First-principles data

* B2 AlCo in Pm-3m: PET-OMat-S (machine-learned potential) (remark: doubtful: the cell and its end members may not have kept one structure) ΔH_mix from the Fm-3m end members Al and Co -616.2 meV per atom